[r2SCAN+rVV10] RuO2(100)/AlTaO4(010) interface (remark: this method failed a lab check: work of separation): separation work = 1.10 J m-2
[r2SCAN+rVV10] Fm-3m Pt(100) on Fm-3m HfN(100), fit 2: separation work = 4.43 J m-2, smallest cross-interface atomic separation = 2.31 angstrom, contact potential Vc = 3.58 eV
[r2SCAN+rVV10] PbTe(100)/Lu2O3(100) interface: separation work = 1.05 J m-2, smallest cross-interface atomic separation = 2.19 angstrom, interface dipole = 1.66 eV
[r2SCAN+rVV10] bcc W(100)/LaCuO2(01-12) interface (remark: this method failed a lab check: work of separation): separation work = 2.59 J m-2
[r2SCAN+rVV10] KF(100)/Bi2O2Se(101) interface: separation work = 0.410 J m-2, smallest cross-interface atomic separation = 2.55 angstrom, interface dipole = -0.817 eV
[r2SCAN+rVV10] P63/mmc Tm(10-11) on Fm-3m Cs2GeF6(110), fit 2 (remark: this method failed a lab check: work of separation): separation work = 1.94 J m-2
[r2SCAN+rVV10] cubic CdSe(110)/Mg3NF3(100) interface: separation work = 0.570 J m-2, smallest cross-interface atomic separation = 2.41 angstrom, interface dipole = 1.44 eV
[r2SCAN+rVV10] NaInSe2(10-14)/NaHoS2(10-14) interface: separation work = 0.948 J m-2, smallest cross-interface atomic separation = 2.74 angstrom, interface dipole = 0.536 eV
[r2SCAN+rVV10] PdCoO2(01-12)/Ti(10-10) interface: separation work = 4.96 J m-2, smallest cross-interface atomic separation = 1.90 angstrom, contact potential Vc = 1.10 eV
[r2SCAN+rVV10] TiN(100)/WB2(10-12) interface: separation work = 2.63 J m-2, smallest cross-interface atomic separation = 2.07 angstrom, contact potential Vc = -1.91 eV
[r2SCAN+rVV10] BaSb2O6(10-12)/hexagonal GaN(11-20) interface: separation work = 1.55 J m-2, smallest cross-interface atomic separation = 1.94 angstrom, interface dipole = -0.623 eV
[r2SCAN+rVV10] NbGa3(001)/WB2(0001) interface: separation work = 4.58 J m-2, smallest cross-interface atomic separation = 2.56 angstrom, contact potential Vc = -0.450 eV
[r2SCAN+rVV10] Cmcm ScGe2(021) on F-43m ZnS(110), fit 2 (remark: this method failed a lab check: work of separation): separation work = 0.980 J m-2
[r2SCAN+rVV10] IrO2(110)/Mo2N(001) interface: separation work = 3.92 J m-2, smallest cross-interface atomic separation = 1.91 angstrom, contact potential Vc = 2.47 eV
[r2SCAN+rVV10] Ba3P2O8(0001)/Sr3V2O8(0001) interface: separation work = 1.43 J m-2, smallest cross-interface atomic separation = 2.71 angstrom, interface dipole = -0.254 eV
[r2SCAN+rVV10] Im-3m Na(100) on P42/mnm ZnSb2O6(100) (remark: this method failed a lab check: work of separation): separation work = 2.29 J m-2